DFT results

α-cristobalite SiO2(101) with a single-silanol density of 4.9 nm⁻², band of the rock of CH3 bonded to Si (2 modes per cell) at the reacting site after the step O-H* + SiMe2(NMe2)2 → O-SiMe(NMe2)2* + CH4, in-plane cell area of 1.6 nm²
functional: DFT-PBEsol
remark: not checked against measurements; the product may have lower forms
infrared intensity I⊥ (per cell, field perpendicular to the surface plane): 20 km/mol